1. amorphous Si3N4 with 4.3 NH2 and 4.3 NH per nm², reaction [C5H7O2]* + MoCp2H2 → H* + [C5H7O2]MoH(C5H5)2 (MoCp2H2 = bis(cyclopentadienyl)dihydridomolybdenum) at a full inhibitor layer of acetylacetone (enol) (bound by Hacac + NH2* → C5H7O2* + NH3; 3.4 per nm²), 1.16 nm² cell, gas at 10 Pa: transition-state theory on r2SCAN+rVV10 (remark: not checked against measurements; a structure isn't fully relaxed; from a constrained structure, not a true saddle; its edge-sharing tetrahedra may be unusually reactive; one patch of a glass that a learned potential made; the slab has a lower form; with estimated vibrations) Arrhenius activation energy for reaction from the adsorbed state (250 °C) 6.29 eV, log10(A / s⁻¹) for the reaction from the adsorbed state at 250 °C 11.5, log10 k_fwd (k_fwd in s⁻¹, adsorbed reactant) at 250 °C -49.1, log10 of the reactive uptake coefficient at 250 °C -60.7
2. methyl-functionalized amorphous SiO2 (model of SiOCH) with 2.8 Si-CH3/nm² and 1.4 OH/nm², reaction O-H* + MoOF4 → O-MoOF3* + HF, 1.45 nm² cell, gas at 10 Pa: transition-state theory on r2SCAN+rVV10 (remark: this method missed its lab check on sticking probabilities; one patch of a glass that a learned potential made; the slab may have a lower form) Arrhenius activation energy for reaction from the adsorbed state (250 °C) 0.74 eV, log10(A / s⁻¹) for the reaction from the adsorbed state at 250 °C 12.4, log10 k_fwd (k_fwd in s⁻¹, adsorbed reactant) at 250 °C 5.3, log10(k_−1/s⁻¹) for the reverse step at 250 °C 8.3, log10 of the reactive uptake coefficient at 250 °C -4.1
3. a-Al2O3 slab with 7.2 surface OH per nm², reaction Mo(CO)6 → Mo(CO)5* + CO at a full inhibitor layer of bis(dimethylamino)dimethylsilane (bound by SiMe2(NMe2)2 + H* → SiC4H12N* + C2H7N; 1.8 per nm²), 1.11 nm² cell, gas at 10 Pa: transition-state theory on optB88-vdW//r2SCAN+rVV10 (remark: not checked against measurements; one patch of a glass that a learned potential made; the slab has a lower form; with estimated vibrations) Arrhenius activation energy for reaction from the adsorbed state (250 °C) 1.51 eV, log10 k_fwd (k_fwd in s⁻¹, adsorbed reactant) at 250 °C -3.0, log10(k_−1/s⁻¹) for the reverse step at 250 °C 6.6, log10 of the reactive uptake coefficient at 250 °C -13.6
4. clean W(110), reaction HfI4 → HfI3* + I* at a full inhibitor layer of trimethoxy(propyl)silane (bound by Si(nPr)(OMe)3 → SiC5H13O2* + CH2O* + ½ H2; 2.0 per nm²), 1.48 nm² cell, gas at 10 Pa: transition-state theory on r2SCAN+rVV10 (remark: not checked against measurements; from a constrained structure, not a true saddle; the inhibitors move aside, over an unknown barrier; with estimated vibrations) Arrhenius activation energy for reaction from the adsorbed state (250 °C) 0.13 eV, log10(A / s⁻¹) for the reaction from the adsorbed state at 250 °C 12.1, log10 k_fwd (k_fwd in s⁻¹, adsorbed reactant) at 250 °C 10.9, log10(k_−1/s⁻¹) for the reverse step at 250 °C 5.8, log10 of the forward rate per site in s⁻¹ at 250 °C, ignoring the reverse reaction 2.9
5. clean Ru(0001), reaction C2H5O* + H2 → EtOH + H* at a full inhibitor layer of ethanol (bound by EtOH → C2H5O* + ½ H2; 5.7 per nm²), 1.57 nm² cell, gas at 10 Pa: transition-state theory on rev-vdW-DF2//r2SCAN+rVV10 (remark: r2SCAN+rVV10 missed its lab check on layers' densities and losses; a barrierless path may exist; a higher saddle may lie on the way; includes a rearrangement of the surface; the adsorbed molecule has a nearly broken bond) Arrhenius activation energy for reaction from the adsorbed state (250 °C) 0.15 eV, log10 k_fwd (k_fwd in s⁻¹, adsorbed reactant) at 250 °C 11.0
6. clean TiN(100), reaction [C2H3O2]* + MoF6 → F* + [C2H3O2]MoF5* at a full inhibitor layer of acetic acid (bound by AcOH → C2H3O2* + ½ H2; 5.6 per nm²), less one molecule per cell,, 1.78 nm² cell, gas at 10 Pa: transition-state theory on optB88-vdW//r2SCAN+rVV10 (remark: not checked against measurements; with estimated vibrations) Arrhenius activation energy for reaction from the adsorbed state (400 °C) 2.05 eV, log10 k_fwd (k_fwd in s⁻¹, adsorbed reactant) at 400 °C -2.1, log10 of the forward rate per site in s⁻¹ at 400 °C, ignoring the reverse reaction -2.1
7. clean Mo(110), reaction Hf(NMe2)4 → C8H23HfN4* + H* (by C-H scission; Hf(NMe2)4 = tetrakis(dimethylamido)hafnium) at a full inhibitor layer of acetic acid (bound by AcOH → C2H3O* + O* + ½ H2; 3.9 per nm²), 1.54 nm² cell, gas at 10 Pa: transition-state theory on rev-vdW-DF2//r2SCAN+rVV10 (remark: not checked against measurements; with estimated vibrations) Arrhenius activation energy for reaction from the adsorbed state (250 °C) 0.84 eV, log10 k_fwd (k_fwd in s⁻¹, adsorbed reactant) at 250 °C 1.0, log10 of the reactive uptake coefficient at 250 °C -11.8
8. a-HfO2 slab with 6.7 surface OH per nm², reaction O-H* + Hf(MeCp)2Me2 → O-Hf(MeCp)2Me* + CH4 (Hf(MeCp)2Me2 = dimethylbis(methylcyclopentadienyl)hafnium) at a full inhibitor layer of bis(dimethylamino)dimethylsilane (bound by SiMe2(NMe2)2 + H* → SiC4H12N* + C2H7N; 1.7 per nm²), less one molecule per cell,, 1.19 nm² cell, gas at 10 Pa: transition-state theory on ωB97M-V//r2SCAN+rVV10 (remark: not checked against measurements; one patch of a glass that a learned potential made; with estimated vibrations) Arrhenius activation energy for reaction from the adsorbed state (250 °C) 1.10 eV, log10 k_fwd (k_fwd in s⁻¹, adsorbed reactant) at 250 °C 0.9, log10(k_−1/s⁻¹) for the reverse step at 250 °C -10.0, Arrhenius activation energy for product desorption into the gas phase at 250 °C 0.20 eV, log10 of the desorption rate constant of the gaseous product in s⁻¹ at 250 °C 11.0, log10 of the reactive uptake coefficient at 250 °C -4.7